DFT results

Co6SnTeSe in I4mm, no. 107, FM state by GGA-PBEsol -> average volume per atom 13.7 Å³/atom